Formula	Symmetry	Method	Result
Mn<sub>2</sub>WF<sub>7</sub>	P-1	r2SCAN+U	density 5.34 g/cm³; energy above competing phases 66 meV/atom
CdRh<sub>2</sub>Se<sub>4</sub>	Fd-3m	r2SCAN+rVV10	volume 21.6 Å³ per atom
Tl<sub>4</sub>PbO<sub>3</sub>	R3m	r2SCAN	volume 23.5 Å³ per atom
Na8Se3S	I4/mmm	r2SCAN	formation energy -1.26 eV per atom